DFT results

compound & symmetry & functional & remark & ΔE_mix vs. Fm-3m Au and Fm-3m Ag [meV per atom] \\
\hline
L10 AgAu & P4/mmm & LDA & doubtful: it includes the strain energy of another functional's geometry & -66.85 \\